{"formula": "monoclinic InAl2N3", "sg": "Cc", "case": "under biaxial strain of +0.75% in the (010) plane", "xc": "PBEsol", "hole mass (harmonic mean over directions) [m_e]": 0.689, "energy relative to the unstrained cell [meV/atom]": 1.291, "mean in-plane stress, positive in tension [GPa]": 2.435}
{"formula": "cubic KBaZrNbO6", "sg": "F-43m", "case": "fixed KBaTiNbO6 cell", "xc": "r²SCAN", "remark": "doubtful", "hole mass (harmonic mean over directions) [m_e]": 1.336}
{"formula": "hexagonal TiSiC2", "sg": "P63mc", "xc": "PBEsol", "hole mass (harmonic mean over directions) [m_e]": 0.738}
{"formula": "alpha-quartz SiO2", "sg": "P3221", "case": "+2.4% biaxial strain in the (0001) plane", "xc": "r²SCAN+D4", "remark": "doubtful", "hole mass (harmonic mean over directions) [m_e]": 3.191}
{"formula": "rhombohedral MgSiO3", "sg": "R3c", "xc": "r²SCAN", "hole mass (harmonic mean over directions) [m_e]": 1.797}
{"formula": "Rb2PdC2", "sg": "P-3m1", "case": "on the lattice of K2PdC2", "xc": "LDA", "hole mass (harmonic mean over directions) [m_e]": 0.558}
{"formula": "trigonal GeBiSb3S7", "sg": "P3m1", "xc": "LDA (VWN)", "hole mass (harmonic mean over directions) [m_e]": 0.393}
{"formula": "orthorhombic Si2CN4", "sg": "Aea2", "xc": "GFN1-xTB (tight binding)", "remark": "doubtful", "hole mass (harmonic mean over directions) [m_e]": 2.668}
{"formula": "InGaO3 II", "case": "fixed LuGaO3 cell", "xc": "PBEsol", "hole mass (harmonic mean over directions) [m_e]": 1.484}
{"formula": "monoclinic SnGeC2", "sg": "Cm", "xc": "r²SCAN", "hole mass (harmonic mean over directions) [m_e]": 0.368}
{"formula": "trigonal MgCdPI", "sg": "P3m1", "xc": "PBEsol+D3(BJ)", "remark": "doubtful", "hole mass (harmonic mean over directions) [m_e]": 0.143}
{"formula": "rhombohedral Pb4MgSe3Te2", "sg": "R3m", "xc": "PW91", "hole mass (harmonic mean over directions) [m_e]": 0.171}